With r2SCAN, we obtain for tetragonal Zn3Pd2Ir (#123) a states at the Fermi level of 0.22 per eV per atom.

With r2SCAN, we obtain for monoclinic In2S3 (#12) an electron effective mass of 0.14 electron masses.

Calculations on triclinic CrPb2SrF8 (#2) with r²SCAN+U yield a hole mass (along a) of 3.2 m_e.

With r2SCAN, we obtain for orthorhombic Rh2MgCa2 (#71) a shear modulus of 29.6 GPa, a Young's modulus of 77.5 GPa, a Poisson ratio of 0.31, a density of 4.84 g/cm³, a hydrostatic bulk modulus of 66.5 GPa and a universal anisotropy index of 0.39.

Calculations on orthorhombic GaRhSr (#62) with r2SCAN yield an interband ε2 (3 eV) of 9.0 and an interband ε2 (5 eV) of 4.1.

With r2SCAN, we obtain for BaSbF5 (Pbcm) a bulk modulus of 30 GPa.

With r2SCAN, we obtain for hexagonal BiAgO2 (#194) a mean Bader charge (Ag) of 0.49 e, a mean Bader charge (Bi) of 1.95 e and a mean Bader charge (O) of -1.22 e.

Calculations on monoclinic Zr2Hf3MgN6 (#12) with r2SCAN yield a field gradient Vzz (Mg) of 0.09 ×10²¹ V/m², a field gradient's asymmetry (Mg) of 0.19, a quadrupole coupling size (Mg) of 0.445 MHz, a highest NQR line (Mg) of 0.133 MHz, a field gradient Vzz (Zr) of -0.61 ×10²¹ V/m² and a field gradient's asymmetry (Zr) of 0.12.